dehydrated amorphous SiO2 with strained, exposed Si sites and 1.4 free OH/nm², C atom (bonded to 3 H and C; one of 3 alike) of intact adsorbed NEt3, coverage 0.69 per nm²
functional: r2SCAN+rVV10
remark: one small patch, and a learned potential made the glass; the surface is metastable, as it has a lower form
bond length C-H: 1.09 Å
bond length C-C: 1.52 Å
height above the adsorbate-free surface's top heavy atom: -0.2 Å